DFT results

[DFT-PBEsol] CsRbAgSb (#40): CBM effective mass = 0.59 m_e